Computed values

* PtNi6B3 (space group P21/m): r²SCAN plasma frequency 3.23 eV, rms Fermi velocity 2.83 ×10⁵ m/s, resistivity times mean free path 14.4 ×10⁻¹⁶ Ω m², lowest plasma frequency 2.91 eV, highest plasma frequency 3.55 eV, resistivity times mean free path along best axis 11.9 ×10⁻¹⁶ Ω m²
* CuLaP2 (space group Fmm2): r²SCAN plasma frequency 3.20 eV, rms Fermi velocity 6.28 ×10⁵ m/s, resistivity times mean free path 32.5 ×10⁻¹⁶ Ω m², lowest plasma frequency 0.97 eV, highest plasma frequency 4.96 eV, resistivity times mean free path along best axis 14.6 ×10⁻¹⁶ Ω m²
* GaPdPu (space group P63/mmc): r²SCAN plasma frequency 1.81 eV, rms Fermi velocity 2.26 ×10⁵ m/s, resistivity times mean free path 38.5 ×10⁻¹⁶ Ω m², lowest plasma frequency 1.73 eV, highest plasma frequency 1.96 eV, resistivity times mean free path along best axis 36.2 ×10⁻¹⁶ Ω m²
* Ir3MnCa2Ge4 (space group P-4m2): r²SCAN plasma frequency 3.03 eV, rms Fermi velocity 3.36 ×10⁵ m/s, resistivity times mean free path 19.9 ×10⁻¹⁶ Ω m², lowest plasma frequency 1.87 eV, highest plasma frequency 3.46 eV, resistivity times mean free path along best axis 15.3 ×10⁻¹⁶ Ω m²
* SrMg6Cu6 (space group Immm): r²SCAN plasma frequency 5.28 eV, rms Fermi velocity 6.63 ×10⁵ m/s, resistivity times mean free path 12.8 ×10⁻¹⁶ Ω m², lowest plasma frequency 5.12 eV, highest plasma frequency 5.43 eV, resistivity times mean free path along best axis 12.4 ×10⁻¹⁶ Ω m²
* Sr3Ca3Pd4 (space group Amm2): r²SCAN plasma frequency 2.16 eV, rms Fermi velocity 4.48 ×10⁵ m/s, resistivity times mean free path 49.1 ×10⁻¹⁶ Ω m², lowest plasma frequency 1.84 eV, highest plasma frequency 2.59 eV, resistivity times mean free path along best axis 35.0 ×10⁻¹⁶ Ω m²
* Ga5IrY (space group P4/mmm): r²SCAN plasma frequency 5.03 eV, rms Fermi velocity 8.17 ×10⁵ m/s, resistivity times mean free path 16.7 ×10⁻¹⁶ Ω m², lowest plasma frequency 4.35 eV, highest plasma frequency 5.34 eV, resistivity times mean free path along best axis 14.7 ×10⁻¹⁶ Ω m²
* TiNiRhSn (space group F-43m): r²SCAN plasma frequency 3.29 eV, rms Fermi velocity 2.69 ×10⁵ m/s, resistivity times mean free path 12.7 ×10⁻¹⁶ Ω m²
* IrSnAuSe3 (space group Cmcm): r²SCAN plasma frequency 1.67 eV, rms Fermi velocity 2.37 ×10⁵ m/s, resistivity times mean free path 47.3 ×10⁻¹⁶ Ω m², lowest plasma frequency 1.48 eV, highest plasma frequency 1.90 eV, resistivity times mean free path along best axis 39.1 ×10⁻¹⁶ Ω m²
* PtFe4V (space group F-43m): r²SCAN plasma frequency 3.57 eV, rms Fermi velocity 3.29 ×10⁵ m/s, resistivity times mean free path 14.5 ×10⁻¹⁶ Ω m², spin polarisation of current 26 %
* Zn17MgCa (space group R3m): r²SCAN plasma frequency 5.10 eV, rms Fermi velocity 7.50 ×10⁵ m/s, resistivity times mean free path 15.1 ×10⁻¹⁶ Ω m², lowest plasma frequency 5.00 eV, highest plasma frequency 5.14 eV, resistivity times mean free path along best axis 15.0 ×10⁻¹⁶ Ω m²
* TaNi3 (space group Pmmn): r²SCAN plasma frequency 3.56 eV, rms Fermi velocity 3.17 ×10⁵ m/s, resistivity times mean free path 13.8 ×10⁻¹⁶ Ω m², lowest plasma frequency 2.74 eV, highest plasma frequency 4.00 eV, resistivity times mean free path along best axis 10.3 ×10⁻¹⁶ Ω m²